DFT results

With r²SCAN, we obtain for MgCo2Al9 (P6/mmm) a Fermi-level density of states of 0.27 per eV per atom. Calculations on Ca2Sc2Bi2S (I4/mmm) with r²SCAN+rVV10 yield a Fermi-level density of states of 0.72 per eV per atom. With r²SCAN, we obtain for CoPt4Cu2 (Cmmm) a Fermi-level density of states of 0.69 per eV per atom. Calculations on MnCr2Te6 (C2/m) with r²SCAN+rVV10 yield a Fermi-level density of states of 0.34 per eV per atom. Calculations on La2Cu3Ga5 (P-4m2) with r²SCAN yield a Fermi-level density of states of 0.39 per eV per atom. With r²SCAN, we obtain for Ta6Nb3Ru (P2_1/m) a Fermi-level density of states of 1.08 per eV per atom. Calculations on Ca3ScIn4 (P4/mmm) with r²SCAN yield a Fermi-level density of states of 0.44 per eV per atom. Calculations on La3Ag4In2 (C2/m) with r²SCAN yield a Fermi-level density of states of 0.76 per eV per atom. With r²SCAN, we obtain for MgTiCo2 (Fm-3m) a Fermi-level density of states of 0.37 per eV per atom. Calculations on FeNi6As (P4/mmm) with r²SCAN yield a Fermi-level density of states of 0.77 per eV per atom. Calculations on Ca2HfIr4Ge3 (P-4m2) with r²SCAN yield a Fermi-level density of states of 0.43 per eV per atom. With r²SCAN, we obtain for Ti3MnPt12 (P4/mmm) a Fermi-level density of states of 0.49 per eV per atom.